{"compound": "SnGeO4(100) slab", "space_group": "Cmmm", "system": "thickness t = 12.9 Å", "method": "HSE06@PBE", "ionization energy [eV]": 9.33}
{"compound": "Bi4I3Br", "space_group": "Cm", "method": "hybrid DFT (HSE06)", "remark": "doubtful: it includes the strain energy of another functional's geometry", "energy of mixing from BiI and BiBr in the C2/m structure [meV/atom]": -0.159}